Simulation summary

Crystal  Symmetry  System  Method  Remark  Result
AlN  -  molybdenum on the aluminum site (Mo_{Al}), total magnetization (μB): 3 for q = 0, 4 for q = -1, metastable minimum for q = 0  HISS + one-dimensional multiphonon theory with HSE06 coupling  such values missed their lab check badly, and real capture can be far faster  direct multiphonon capture cross-section at 300 K (electron capture at charge 0) 1.3e-18 cm²
cubic BN  -  nitrogen-on-boron antisite defect (N_{B}), spin-polarized, total moment 1 μB at charge state +1 and 0 μB at charge state 0  HSE06 + one-dimensional multiphonon theory  from an extrapolated curve; depends on where the coupling is taken; such values missed their lab check badly, and real capture can be far faster  direct multiphonon capture cross-section at 300 K (hole capture at charge 0) 6e-22 cm²; direct multiphonon capture cross-section at 150 K (hole capture at charge 0) 5.6e-22 cm²; direct multiphonon capture cross-section at 450 K (hole capture at charge 0) 1.1e-21 cm²; direct multiphonon capture coefficient at 300 K (hole capture at charge 0) 6.9e-15 cm³/s; activation energy of the capture cross-section near 300 K (hole capture at charge 0) 0.02 eV
bixbyite Y2O3  -  calcium on the yttrium site (Ca_{Y}), Y site in a shell of 6 O, mean radius 2.28 Å, charge states 0 and -1 with net moments of 1 μB and 0 μB respectively  HSE06 + one-dimensional multiphonon theory  the same atoms are lower as another defect; the host also self-traps holes; from an extrapolated curve; near or past the s-wave limit, so it only shows fast capture; such values missed their lab check badly, and real capture can be far faster  direct multiphonon capture cross-section at 300 K (hole capture at charge -1) 4.7e-14 cm²; direct multiphonon capture cross-section at 150 K (hole capture at charge -1) 7e-14 cm²; direct multiphonon capture cross-section at 450 K (hole capture at charge -1) 3.7e-14 cm²; direct multiphonon capture coefficient at 300 K (hole capture at charge -1) 3.2e-07 cm³/s; activation energy of the capture cross-section near 300 K (hole capture at charge -1) -0.01 eV
Si  -  platinum–fluorine complex (Pt_{Si}–F_{i}), total magnetization (μB): 1 for q = 0, 0 for q = -1, metastable minimum for q = 0  HSE06 + one-dimensional multiphonon theory  from an extrapolated curve; other routes probably dominate; such values missed their lab check badly, and real capture can be far faster  direct multiphonon capture cross-section at 300 K (electron capture at charge 0) 1.1e-20 cm²; direct multiphonon capture cross-section at 150 K (electron capture at charge 0) 4.9e-24 cm²; direct multiphonon capture cross-section at 450 K (electron capture at charge 0) 4.2e-19 cm²; direct multiphonon capture coefficient at 300 K (electron capture at charge 0) 2.3e-13 cm³/s; activation energy of the capture cross-section near 300 K (electron capture at charge 0) 0.27 eV; direct multiphonon capture cross-section at 300 K (hole capture at charge -1) 4.8e-18 cm²
MgO  -  magnesium vacancy (V_{Mg}), spin-polarized, total moment 1 μB at charge state -1 and 0 μB at charge state -2  HSE06 + one-dimensional multiphonon theory  from an extrapolated curve; near or past the s-wave limit, so it only shows fast capture; such values missed their lab check badly, and real capture can be far faster  direct multiphonon capture cross-section at 300 K (hole capture at charge -2) 6.4e-13 cm²; direct multiphonon capture cross-section at 150 K (hole capture at charge -2) 1.3e-12 cm²; direct multiphonon capture cross-section at 450 K (hole capture at charge -2) 4.2e-13 cm²; direct multiphonon capture coefficient at 300 K (hole capture at charge -2) 5e-06 cm³/s; activation energy of the capture cross-section near 300 K (hole capture at charge -2) -0.03 eV
alpha-quartz GeO2  -  nitrogen on the oxygen site (N_{O}), spin-polarized, total moment 2 μB at charge state +1 and 1 μB at charge state 0  r2SCAN + one-dimensional multiphonon theory with HSE06 coupling  the same atoms are lower as another defect; from an extrapolated curve; such values missed their lab check badly, and real capture can be far faster  direct multiphonon capture cross-section at 300 K (hole capture at charge 0) 8.2e-16 cm²
Ge  -  boron–sulfur complex (B_{Ge}–S_{Ge}), spin-polarized, total moment 0 μB at charge state +1 and 1 μB at charge state 0  DD-r2SCAN + one-dimensional multiphonon theory with HSE06 coupling  from an extrapolated curve; such values missed their lab check badly, and real capture can be far faster  direct multiphonon capture cross-section at 300 K (hole capture at charge 0) 5.5e-15 cm²
GaN  -  boron–vacancy complex (B_{Ga}–V_{N}), total magnetization (μB): 1 for q = +2, 0 for q = +1, metastable minimum for q = +1  r2SCAN + one-dimensional multiphonon theory with HSE06 coupling  one charge is never the lowest (negative U); such values missed their lab check badly, and real capture can be far faster  direct multiphonon capture cross-section at 300 K (hole capture at charge +1) 2.2e-20 cm²
InGaZnO4  #10  magnesium–vacancy complex (Mg_{Zn}–V_{In}), ordered cation arrangement, at the In site with 6 O nearest neighbours, mean distance 2.19 Å, net magnetization 2 μB in charge state -1 and 1 μB in charge state -2  HSE06 + one-dimensional multiphonon theory  the same atoms are lower as another defect; the carrier changes its orbital on the way; from an extrapolated curve; near or past the s-wave limit, so it only shows fast capture; such values missed their lab check badly, and real capture can be far faster  direct multiphonon capture cross-section at 300 K (hole capture at charge -2) 1.7e-13 cm²; direct multiphonon capture cross-section at 150 K (hole capture at charge -2) 3.2e-13 cm²; direct multiphonon capture cross-section at 450 K (hole capture at charge -2) 1.1e-13 cm²; direct multiphonon capture coefficient at 300 K (hole capture at charge -2) 1.4e-06 cm³/s; activation energy of the capture cross-section near 300 K (hole capture at charge -2) -0.02 eV
monoclinic Ga2O3  -  molybdenum on the gallium site (Mo_{Ga}), Ga site in a shell of 6 O, mean radius 2.00 Å, charge states +3 and +2 with net moments of 0 μB and 1 μB respectively, the +3 state being metastable  HSE06 + one-dimensional multiphonon theory  from an extrapolated curve; other routes probably dominate; depends on where the coupling is taken; such values missed their lab check badly, and real capture can be far faster  direct multiphonon capture cross-section at 300 K (electron capture at charge +3) 7.5e-23 cm²; direct multiphonon capture cross-section at 150 K (electron capture at charge +3) 5.5e-24 cm²; direct multiphonon capture cross-section at 450 K (electron capture at charge +3) 1.2e-21 cm²; direct multiphonon capture coefficient at 300 K (electron capture at charge +3) 1.7e-15 cm³/s; activation energy of the capture cross-section near 300 K (electron capture at charge +3) 0.15 eV
rutile SnO2  -  palladium on the tin site (Pd_{Sn}), spin-polarized, total moment 0 μB at charge state 0 and 1 μB at charge state -1  HSE06 + one-dimensional multiphonon theory  such values missed their lab check badly, and real capture can be far faster  direct multiphonon capture cross-section at 300 K (electron capture at charge 0) 2.7e-19 cm²; direct multiphonon capture cross-section at 150 K (electron capture at charge 0) 8.4e-21 cm²; direct multiphonon capture cross-section at 450 K (electron capture at charge 0) 2e-18 cm²; direct multiphonon capture coefficient at 300 K (electron capture at charge 0) 6.7e-12 cm³/s; activation energy of the capture cross-section near 300 K (electron capture at charge 0) 0.14 eV
HfZrO4  Pc  S on O's site, on the O site with 2 Hf + 1 Zr neighbours at a mean 2.11 Å, net spin 0 μB at charge +4 and 1 μB at charge +3, in a metastable form at charge +4  DD-r2SCAN + one-dimensional multiphonon theory with HSE06 coupling  it has rearranged away from the named sites; one charge is never the lowest (negative U); the host also self-traps holes; the repulsion is overstated; such values missed their lab check badly, and real capture can be far faster  direct multiphonon capture cross-section at 300 K (hole capture at charge +3) 1.9e-19 cm²